According to r2SCAN+rVV10, monoclinic BaIn₃NbMo₁₁S₁₂ (Pm, #6) has a K0 of 53 GPa.
According to DFT (r2SCAN), a (100) slab of orthorhombic niobia (Nb₂O₅) (Pmmn, #59) has a surface energy σ of 0.80 J/m^2.
According to DFT (r2SCAN), cubic BeRh₂O₄(111) surface (Fd3̄m, #227) has an E_vac − EF of 4.65 eV.
According to r2SCAN+rVV10, triclinic Pb₆Y₂HfSn₂Te₁₃ (P1̄, #2) has a K0 of 34 GPa.